Calculations on Re on Si's site in 4H-SiC in P63mc (4H polytype, charge +1, spin 1, on the quasi-cubic site of Si, about C3v symmetry, nucleus: Si with 4 C at 1.88 to 1.90 Å, 3.16 Å from the atom with the most spin, mean of 9 alike) with DD-PBE0 on HSE06 geometries (remark: the isotropic part lacks core polarization) yield a ²⁹Si a_iso of -25.1 MHz and an anisotropic part b of the silicon-29 hyperfine interaction (where A∥ = a + 2b) of -2.21 MHz.